Compound & Theory & Energy relative to the initial configuration [eV] \\
\hline
Si: silicon with 1 B added and 4 Si removed, in charge state −2, structure 00293c & PBEsol & -0.47 \\